PET-OMat-S (machine-learned potential) run on EuPt (space group P63/mmc) finished: Hill shear modulus = 30.16 GPa, VRH Young's modulus = 78.81 GPa, elastic constant C11 = 96.65 GPa, elastic constant C12 = 49.49 GPa, elastic constant C13 = 44.22 GPa, elastic constant C33 = 149.9 GPa
SevenNet-l3i5 (machine-learned potential) run on CaPdSe2O6 (space group C2/c, No. 15) finished: Hill shear modulus = 19.56 GPa, VRH Young's modulus = 51.27 GPa, Poisson's ratio (Voigt–Reuss–Hill average) = 0.311, speed of sound (longitudinal, polycrystalline) = 4.018 km s⁻¹, isotropic aggregate V_S = 2.105 km s⁻¹, Debye temperature from elastic constants = 283.8 K
PET-OMat-S (machine-learned potential) run on VFe3 (space group Pm-3n) finished: Hill shear modulus = 86.24 GPa, VRH Young's modulus = 225.1 GPa, elastic constant C11 = 412.3 GPa, elastic constant C12 = 82.83 GPa, elastic constant C44 = 54.20 GPa, Poisson's ratio (Voigt–Reuss–Hill average) = 0.305
PET-OMat-S (machine-learned potential) run on Co4Sn (space group R-3m, No. 166) finished: Hill shear modulus = 33.87 GPa, VRH Young's modulus = 93.82 GPa, elastic constant C11 = 159.8 GPa, elastic constant C12 = 114.2 GPa, elastic constant C13 = 114.9 GPa, elastic constant C33 = 236.7 GPa
MACE-MPA-0 (machine-learned potential) run on SrCo2GeP (space group Fmm2, No. 42), Fmm2 site ordering finished: Hill shear modulus = 34.55 GPa, VRH Young's modulus = 88.31 GPa, Γ-point frequency of the computational cell's topmost phonon branch = 346.3 cm-1, configurational energy (I4mm ordering taken as zero) = 6.638 meV atom⁻¹, Poisson's ratio (Voigt–Reuss–Hill average) = 0.278, speed of sound (longitudinal, polycrystalline) = 4.362 km s⁻¹
MACE-MPA-0 (machine-learned potential) run on Sr2RhMnN (space group P4/mmm, No. 123) finished: Hill shear modulus = 19.91 GPa, VRH Young's modulus = 52.73 GPa, elastic constant C11 = 82.71 GPa, elastic constant C12 = 5.31 GPa, elastic constant C13 = 38.54 GPa, elastic constant C33 = 174.5 GPa
PET-OMat-S (machine-learned potential) run on Mo4Cr (space group I4/m, No. 87) finished: Hill shear modulus = 103.6 GPa, VRH Young's modulus = 271.7 GPa, elastic constant C11 = 389.4 GPa, elastic constant C12 = 183.3 GPa, elastic constant C13 = 147.9 GPa, elastic constant C33 = 421.0 GPa
PET-OMAD-S (machine-learned potential) run on BaAsP2 (space group P-1, No. 2) finished: Hill shear modulus = 23.94 GPa, VRH Young's modulus = 60.54 GPa, Poisson's ratio (Voigt–Reuss–Hill average) = 0.265, speed of sound (longitudinal, polycrystalline) = 4.052 km s⁻¹, isotropic aggregate V_S = 2.293 km s⁻¹, Debye temperature from elastic constants = 259.6 K
PET-OMat-S+D3(BJ) (machine-learned potential) run on InGaWO6 (space group P-31c, No. 163) finished: Hill shear modulus = 71.98 GPa, VRH Young's modulus = 188.1 GPa, elastic constant C11 = 297.2 GPa, elastic constant C12 = 141.1 GPa, elastic constant C13 = 106.5 GPa, elastic constant C33 = 200.0 GPa
vdW-DF2 run on SiF4 (space group I-43m) finished: Hill shear modulus = 5.29 GPa, VRH Young's modulus = 13.94 GPa, elastic constant C11 = 14.47 GPa, elastic constant C12 = 11.84 GPa, elastic constant C44 = 12.05 GPa
PET-OMat-S (machine-learned potential) run on Ti3Ni2Zn (space group P4/mmm, No. 123) finished: Hill shear modulus = 37.46 GPa, VRH Young's modulus = 103.0 GPa, elastic constant C11 = 168.4 GPa, elastic constant C12 = 120.7 GPa, elastic constant C13 = 124.5 GPa, elastic constant C33 = 153.4 GPa
PET-OMAD-S (machine-learned potential) run on InAlTe2 (space group Cm, No. 8) (remark: doubtful: the cell is unstable against strain in DFT) finished: Hill shear modulus = 13.33 GPa, VRH Young's modulus = 33.33 GPa, Poisson's ratio (Voigt–Reuss–Hill average) = 0.250, speed of sound (longitudinal, polycrystalline) = 2.676 km s⁻¹, isotropic aggregate V_S = 1.545 km s⁻¹, Debye temperature from elastic constants = 165.2 K
rVV10 run on krypton (space group Fm-3m, No. 225) finished: Hill shear modulus = 2.80 GPa, VRH Young's modulus = 7.18 GPa, elastic constant C11 = 7.61 GPa, elastic constant C12 = 4.55 GPa, elastic constant C44 = 4.18 GPa
SevenNet-l3i5 (machine-learned potential) run on Y6Al3O2 (space group I4/mmm, No. 139), same cell size and shape as Y6In3O2 finished: Hill shear modulus = 16.81 GPa, VRH Young's modulus = 45.72 GPa, elastic constant C11 = 97.19 GPa, elastic constant C12 = 68.46 GPa, elastic constant C13 = 29.27 GPa, elastic constant C33 = 67.18 GPa
PET-OMat-S (machine-learned potential) run on Mo2FeGaN (space group P4/mmm), on the lattice of Cr2FeGaN finished: Hill shear modulus = 172.5 GPa, VRH Young's modulus = 455.2 GPa, elastic constant C11 = 937.6 GPa, elastic constant C12 = 270.0 GPa, elastic constant C13 = 248.4 GPa, elastic constant C33 = 524.4 GPa
SevenNet-l3i5 (machine-learned potential) run on CaYZn2Ga2 (space group P-3m1, No. 164) finished: Hill shear modulus = 24.31 GPa, VRH Young's modulus = 63.39 GPa, elastic constant C11 = 114.9 GPa, elastic constant C12 = 51.44 GPa, elastic constant C13 = 37.30 GPa, elastic constant C33 = 51.83 GPa